Computed values

Crystal; Space group; Method; Result
Cu2NiTe4; Imma; r2SCAN meta-GGA; "average atomic basin volume of copper from Bader analysis 14.9 Å³; average atomic basin volume of nickel from Bader analysis 12.5 Å³; average atomic basin volume of tellurium from Bader analysis 30.1 Å³"
Y4Pd2InGe4; C2/m; r2SCAN meta-GGA; "average atomic basin volume of yttrium from Bader analysis 16.0 Å³; average atomic basin volume of palladium from Bader analysis 21.0 Å³; average atomic basin volume of indium from Bader analysis 28.2 Å³; average atomic basin volume of germanium from Bader analysis 23.7 Å³"
Ca2ZnSn; Fm-3m; r2SCAN meta-GGA; "average atomic basin volume of calcium from Bader analysis 15.3 Å³; average atomic basin volume of zinc from Bader analysis 30.1 Å³; average atomic basin volume of tin from Bader analysis 45.5 Å³"
MgPd8Ga2; C2/m; r2SCAN meta-GGA; "average atomic basin volume of magnesium from Bader analysis 5.5 Å³; average atomic basin volume of palladium from Bader analysis 17.0 Å³; average atomic basin volume of gallium from Bader analysis 11.3 Å³"
Ba4ZnIr3O12; R-3m; r2SCAN meta-GGA; "average atomic basin volume of barium from Bader analysis 22.2 Å³; average atomic basin volume of zinc from Bader analysis 8.3 Å³; average atomic basin volume of iridium from Bader analysis 11.2 Å³; average atomic basin volume of oxygen from Bader analysis 12.3 Å³"
Ti2TaMo3; Cmmm; r2SCAN meta-GGA; "average atomic basin volume of titanium from Bader analysis 10.4 Å³; average atomic basin volume of tantalum from Bader analysis 16.0 Å³; average atomic basin volume of molybdenum from Bader analysis 19.8 Å³"
HoPdBi; F-43m; r2SCAN meta-GGA; "average atomic basin volume of holmium from Bader analysis 17.4 Å³; average atomic basin volume of palladium from Bader analysis 23.4 Å³; average atomic basin volume of bismuth from Bader analysis 32.7 Å³"
PtInS; Pmn2_1; r2SCAN meta-GGA; "average atomic basin volume of platinum from Bader analysis 21.1 Å³; average atomic basin volume of indium from Bader analysis 18.9 Å³; average atomic basin volume of sulfur from Bader analysis 20.2 Å³"
NiGaSi; P4/nmm; r2SCAN meta-GGA; "average atomic basin volume of nickel from Bader analysis 14.0 Å³; average atomic basin volume of gallium from Bader analysis 14.3 Å³; average atomic basin volume of silicon from Bader analysis 13.1 Å³"
SmRhIn2; Cmcm; r2SCAN meta-GGA; "average atomic basin volume of samarium from Bader analysis 19.9 Å³; average atomic basin volume of rhodium from Bader analysis 22.9 Å³; average atomic basin volume of indium from Bader analysis 22.8 Å³"
CaRu2Sn2B; P4/mmm; r2SCAN meta-GGA; "average atomic basin volume of calcium from Bader analysis 14.4 Å³; average atomic basin volume of ruthenium from Bader analysis 18.3 Å³; average atomic basin volume of tin from Bader analysis 24.6 Å³; average atomic basin volume of boron from Bader analysis 10.3 Å³"
CuMnTeSe; R3m; r2SCAN+rVV10; "average atomic basin volume of copper from Bader analysis 15.8 Å³; average atomic basin volume of manganese from Bader analysis 15.2 Å³; average atomic basin volume of tellurium from Bader analysis 35.5 Å³; average atomic basin volume of selenium from Bader analysis 31.7 Å³"
WMoC2; Imm2; r2SCAN meta-GGA; "average atomic basin volume of tungsten from Bader analysis 11.4 Å³; average atomic basin volume of molybdenum from Bader analysis 11.2 Å³; average atomic basin volume of carbon from Bader analysis 9.5 Å³"
Nb2Co2Ga; P4/mbm; r2SCAN meta-GGA; "average atomic basin volume of niobium from Bader analysis 13.9 Å³; average atomic basin volume of cobalt from Bader analysis 14.0 Å³; average atomic basin volume of gallium from Bader analysis 16.2 Å³"
Hg6Si2O7; C2/m; r2SCAN meta-GGA; "average atomic basin volume of mercury from Bader analysis 24.6 Å³; average atomic basin volume of silicon from Bader analysis 2.8 Å³; average atomic basin volume of oxygen from Bader analysis 14.7 Å³"
Nb4Fe5Zn; P4/mmm; r2SCAN meta-GGA; "average atomic basin volume of niobium from Bader analysis 14.5 Å³; average atomic basin volume of iron from Bader analysis 14.1 Å³; average atomic basin volume of zinc from Bader analysis 13.1 Å³"
Mg8Ir2Cu; C2/m; r2SCAN meta-GGA; "average atomic basin volume of magnesium from Bader analysis 6.9 Å³; average atomic basin volume of iridium from Bader analysis 49.5 Å³; average atomic basin volume of copper from Bader analysis 41.2 Å³"
AgCo2Br6; C2/c; r2SCAN+U+rVV10; "average atomic basin volume of silver from Bader analysis 18.2 Å³; average atomic basin volume of cobalt from Bader analysis 14.0 Å³; average atomic basin volume of bromine from Bader analysis 33.8 Å³"
Ca3TeSe2; Immm; r2SCAN+rVV10; "average atomic basin volume of calcium from Bader analysis 14.1 Å³; average atomic basin volume of tellurium from Bader analysis 45.9 Å³; average atomic basin volume of selenium from Bader analysis 39.4 Å³"
Sc2MgZn5; Amm2; r2SCAN meta-GGA; "average atomic basin volume of scandium from Bader analysis 12.2 Å³; average atomic basin volume of magnesium from Bader analysis 6.4 Å³; average atomic basin volume of zinc from Bader analysis 20.9 Å³"
YZn4Si2; Cmmm; r2SCAN meta-GGA; "average atomic basin volume of yttrium from Bader analysis 15.8 Å³; average atomic basin volume of zinc from Bader analysis 14.7 Å³; average atomic basin volume of silicon from Bader analysis 20.2 Å³"
Ba2ScPd3Sb4; P-4m2; r2SCAN+rVV10; "average atomic basin volume of barium from Bader analysis 26.4 Å³; average atomic basin volume of scandium from Bader analysis 13.0 Å³; average atomic basin volume of palladium from Bader analysis 23.2 Å³; average atomic basin volume of antimony from Bader analysis 29.4 Å³"
Ta15W; Pm-3m; r2SCAN meta-GGA; "average atomic basin volume of tantalum from Bader analysis 17.7 Å³; average atomic basin volume of tungsten from Bader analysis 20.3 Å³"
K3NiF6 (potassium hexafluoronickelate(III)); I4/m; r2SCAN+U; "average atomic basin volume of potassium from Bader analysis 19.3 Å³; average atomic basin volume of nickel from Bader analysis 7.0 Å³; average atomic basin volume of fluorine from Bader analysis 15.2 Å³"